Simulation summary

## RhPt2Ni (P3m1), on the lattice of RhCo2Ni
LDA (VWN) results
density of states within about 0.2 eV of the Fermi level: 1.812 states/eV per atom
mean Fermi velocity: 2.595 10⁵ m/s
largest spin moment on one atom: 0.000 μB

## palladium platinum germanide (PdPtGe₂) (P4mm)
GGA-PBEsol results
density: 11.95 g/cm³
mean distance to the nearest neighbour: 2.523 Å
lattice constant a: 3.496 Å
lattice constant c: 5.082 Å
mean distance from the Pt site to its 10 nearest neighbours: 2.747 Å

## intermetallic CoPtNi₂ (Cmmm)
PET-OMat-S (machine-learned potential) results
lowest optical phonon at the zone centre (negative if imaginary): 99.18 cm⁻¹

## gamma-tritin tetranitride, P = 3 GPa
GGA-PBEsol results
electron effective mass: 0.11 electron masses